Computed values

TaNbCN (space group R-3m) (R-3m order with 12% unlike pairs) was studied in PBEsol, where its formation energy from the elements equals -0.94 eV/atom. Within rev-vdW-DF2, HfPtSe₄ (space group P3̄m1) is found to have a formation energy from the elements of -0.85 eV/atom. Hf₂ZrNb₃N₆ (space group P3m1) was studied in PBE (remark: doubtful: it includes the strain energy of another functional's geometry), where its formation energy from the elements equals -1.45 eV/atom. Within LAK, Ba₂ZrTaO₆ (space group P4/mmm) (remark: doubtful: it includes the strain energy of another functional's geometry) is found to have a formation energy from the elements of -3.42 eV/atom. Within PBEsol, AlGaO3 (space group Pnma) is found to have a formation energy from the elements of -2.37 eV/atom. Sr₃VO₄ (space group Pm3̄m) was studied in revPBE, where its formation energy from the elements equals -2.13 eV/atom. SrZrO3 (space group P4mm) was studied in r²SCAN, where its formation energy from the elements equals -3.60 eV/atom. Experimentally, SrZrO3 (Pnma) has a formation enthalpy of -1767.3 kJ/mol, or -3.6634 eV/atom (298 K). Within MACE-MPA-0 (machine-learned potential), Cd₄SSe₃ (space group Cm) is found to have a formation energy from the elements of -0.64 eV/atom.